Computed values

Sr6CuC2N7 (P21/c), mobile holes (h⁺)
functional: HSE06+SOC
remark: The holes are so heavy that they may hop rather than move in bands, which the calculation assumes
S (300 K, doping 1e+18 cm⁻³): 765 μV/K
S (300 K, doping 1e+19 cm⁻³): 566 μV/K
S (300 K, doping 1e+20 cm⁻³): 368 μV/K
S (300 K, doping 1e+21 cm⁻³): 166 μV/K